Calculated properties

| crystal | symmetry | system | theory | remark | result |
|---|---|---|---|---|---|
| YInTe2Cl2 | - | sheet | PBE | doubtful | CBM depth below vacuum 3.89 eV |
| monoclinic ordered Sc₀.₇₅In₀.₂₅N | C2/m | -0.75% uniaxial strain along [001] | PBE | - | calculated minimum vertical band gap 1.013 eV |
| monoclinic ZrNb₃C₂N₂ | Pm | - | MACE-MPA-0 (machine-learned potential) | - | bulk modulus 291 GPa |
| monoclinic ordered Hf₀.₅Ti₀.₅VO₄ | Cm | +2.4% biaxial strain in the (010) plane, other dimensions held | PBEsol | - | total magnetic moment per atom 0.17 μB per atom |
| tetragonal ordered Sr₀.₅Ca₀.₅HfO₃ | P4/mmm | - | PBE | - | volumetric mass density 6.895 g/cm^3; mean nearest-neighbour distance 2.225 angstrom; a 4.120 angstrom; c lattice constant 8.239 angstrom; average nearest-neighbor distance at the 6-coordinate Hf site 2.060 angstrom |
| monoclinic ZrGeSi₄N₈ | Pm | +2% uniaxial strain along [001] | HSE06@PBE | - | calculated bandgap 3.79 eV |
| trigonal Ga₂AlN₃ | P3m1 | -2.4% uniaxial strain along [11-20] | LDA | - | direction-averaged hole mass mh (harmonic mean) 0.629 m_e; E(ε) − E(0) 6.353 meV/atom; applied uniaxial stress (σ > 0 for tension) -7.891 GPa |
| TiCoNi2Al2 | Amm2 | at 4 GPa | r2SCAN | - | longest Ni bond length in the first coordination shell 3.044 angstrom; (V − V0)/V0 -2.219 % |